Simulation summary

Calculations on a surface Mg atom (bonded to 5 O, and to B of the adsorbate; level with the adsorbate-free surface's top heavy atom; one of 2 alike) beside reacted B2H6 (rearranged) on bare MgO(100) (coverage 0.71 per nm²) with r2SCAN+rVV10 (remark: other products may be lower) yield a smallest bond length d(Mg–O) of 2.01 Å, a largest bonded Mg–O distance of 2.23 Å and a length of the Mg-B bond to the adsorbed species of 2.49 Å.